First-principles data

Within DFT (r2SCAN), a (001) slab of tetragonal Ni₄Al [I4/m, #87] (3.5 Å thick film) is found to have a DOS near EF (about ±0.2 eV) of 1.417 states/eV per atom.
A thin (0001)-oriented layer of Pt₂In₃ (with a thickness of about 11 Å) was studied in hybrid DFT (HSE06) (remark: doubtful), where its workfunction equals 4.01 eV.
Within DFT (r2SCAN), a Te_Nb center in wolframite-type ScNbO₄ (1 out of 4) is found to have a M_tot per cell of 1 μ_B and a largest local spin magnetic moment μ_spin of 0.157 μ_B.
Measurements on MoTe2 (P63/mmc) find an ionisation energy of 4.9 eV ((0001) face, photoemission). Within HSE12, a freestanding sheet of hexagonal MoTe₂ [P-6m2, #187] (layer number N = 1) is found to have a VBM depth below vacuum of 5.28 eV.
A Va_Ba× center (site 1 of 3) in monoclinic Ba₇Au₂In₂ [C2/m, #12] (cell size N_atoms = 33) was studied in DFT (r2SCAN), where its maximum host-atom displacement equals 0.683 angstrom.
Within DFT (PBEsol), a neutral Ca interstitial in CaBi2ZrO6 [R3] (30-atom cell, from the pure elements) is found to have an E_form of 0.09 eV.
A (100) slab of tetragonal Li₂BaSiTe₄ [I-42m, #121] (3.7 Å thick film) was studied in DFT (LDA) (remark: doubtful: it includes the strain energy of another functional's geometry), where its surface energy per unit area equals 0.41 J m-2.
tetragonal W₄Pt₅Cu [P4/mmm, #123] was studied in MACE-MPA-0 (machine-learned potential), where its C44 equals 142.9 GPa, its νH equals 0.294, its longitudinal sound speed in the polycrystalline material equals 4.734 km/s, its aggregate shear-wave velocity VS equals 2.557 km/s and its elastic Debye temperature θD equals 342.6 K.
Within hybrid DFT (HSE06), a Sn_P center (site 2 of 2) in monoclinic Al₃P₂As [P2₁, #4] (1 out of 16) is found to have a calculated widest gap in the density of states around EF of 1.593 eV and a calculated HOMO-LUMO gap of 0.000 eV.
An Ir_In center in orthorhombic InVO₄ (1 out of 6) was studied in DFT (PBEsol), where its substitution energy E_sub equals 2.79 eV.
Within DFT (r2SCAN), tetragonal Hf₂Ni₂Au [P4/mbm, #127] is found to have a unit-cell parameter a of 6.964 angstrom, a unit-cell edge length c of 3.245 angstrom, a density of 14.17 g cm⁻³, an average nearest-neighbor distance of 2.566 angstrom and a shortest interatomic distance of 2.459 angstrom.
Within SOGGA, a thin (110)-oriented layer of VIr₈ (thickness ≈ 11 Å, indexed as {100} in the underlying cubic cell, Co substituted for the outermost Ir) is found to have a workfunction of 4.36 eV.
Within DFT (r2SCAN), a Zn_Ca× center in triclinic SrCaZn₂As₃ [P-1, #2] (cell size N_atoms = 28) is found to have a mean radial displacement of the defect's first coordination shell (positive outward) of -0.056 angstrom and a maximum host-atom displacement of 0.194 angstrom.
Within DFT (PBEsol), a Ni_Pd center in rhombohedral BaPdAg₂Ga₄ [R-3m, #166] (1 out of 4) is found to have a substitution energy E_sub of 0.68 eV.
A Li_Ru× center in monoclinic Li₂MgRuO₄ [P2/m, #10] (cell size N_atoms = 32) was studied in hybrid DFT (HSE06), where its calculated widest gap in the density of states around EF equals 1.756 eV, its calculated HOMO-LUMO gap equals 1.756 eV, its M_tot per cell equals 9 μ_B and its largest local spin magnetic moment μ_spin equals 1.853 μ_B.
Within DFT (r2SCAN), SrYSe2F [P4/nmm] (remark: doubtful: it includes the strain energy of another functional's geometry) is found to have a heat of formation of -2.80 eV/atom.